Crystal  Symmetry  Method  DOS at EF [per eV per atom]
Ca2Ni2Al  C2/c  DFT (r2SCAN)  0.45
AgZn8  C2/m  DFT (r2SCAN)  0.21
Sr₃Mg₉Zn₂  Immm, no. 71  DFT (r2SCAN)  0.55
UAsP  P4/nmm, no. 129  DFT (r2SCAN)  0.38
NiPt₂Se₄  Fd3̄m, no. 227  DFT (r2SCAN)  0.25
Y₅AgAl₂  I4/mcm, no. 140  DFT (r2SCAN)  0.74
Ho₅Bi₃  Pnma, no. 62  r²SCAN+rVV10  0.65
Nb₃CP  Cmcm, no. 63  DFT (r2SCAN)  0.54
Ni₂Ru₃Rh₆  P1̄, no. 2  DFT (r2SCAN)  1.16
Pd₇Ge₂Te  I4/mmm, no. 139  DFT (r2SCAN)  0.33
Ba₂Sr₅Zn  Pbam, no. 55  DFT (r2SCAN)  0.73
Ca₈In₂Sn  C2/m, no. 12  DFT (r2SCAN)  0.39
Nb₆SnTe  Pm3̄, no. 200  DFT (r2SCAN)  0.32
La₃Ir₂Ga₄  C2/m, no. 12  DFT (r2SCAN)  0.68
Ti₄NiZn  P4/mmm, no. 123  DFT (r2SCAN)  0.69
Pt₂SnTe₃  P3̄m1, no. 164  r²SCAN+rVV10  0.40